Task: estimate the DFT (r2SCAN) result for the (102) surface of HfBe8Sn7As16 (space group I-4) (remark: may be polar).
Answer: E_surf 0.89 J/m2

Task: estimate the DFT (PBEsol) result for the (001) surface of LaPt2Al2 (space group P4/nmm).
Answer: E_surf 1.43 J/m2

Q: What does DFT (PBEsol) give for a (118)-oriented Ti4AlGe7 surface (space group I-4m2)?
A: The E_surf is 1.45 J/m2.

Task: estimate the DFT (r2SCAN) result for a (014)-oriented ordered Ba0.5Ca0.5O surface (space group Pnma).
Answer: E_surf 0.92 J/m2

Q: What does DFT (r2SCAN) give for a (116)-oriented SrMg8Hg3Zn4S16 surface (space group I-4m2)?
A: The E_surf is 0.65 J/m2.

Task: estimate the DFT (r2SCAN) result for a (010)-oriented Nd2Ir surface (space group Pnma).
Answer: E_surf 0.91 J/m2

Task: estimate the DFT (r2SCAN) result for a (001)-oriented Mn5Sn7 surface (space group I4mm).
Answer: E_surf 0.71 J/m2

Task: estimate the r2SCAN+rVV10 result for a (111)-oriented ScAsS surface (space group P4/nmm).
Answer: E_surf 0.82 J/m2

Q: What does DFT (r2SCAN) give for a (021)-oriented NaSr2O surface (space group Cmme)?
A: The E_surf is 0.32 J/m2.

Q: What does DFT (r2SCAN) give for a (211)-oriented BiRhSe surface (space group P2_13) (remark: may be polar)?
A: The E_surf is 1.04 J/m2.

Q: What does DFT (r2SCAN) give for a (010)-oriented double perovskite La2MgIrO6 surface?
A: The E_surf is 1.48 J/m2.

Task: estimate the DFT (r2SCAN) result for a (011)-oriented ordered LiTe0.5S1.5 surface (space group P2_1/c).
Answer: E_surf 0.20 J/m2